Simulation summary

Within rev-vdW-DF2//r2SCAN+rVV10, the reaction La(HCOO)2* + F* + HCOOH(g) → La(HCOO)3* + HF(g) at a top La atom (originally bonded to 9 F) on LaF3(0001) (1.33 nm² cell) (remark: not checked against measurements) is found to have a ligand-uptake reaction energy of 0.04 eV.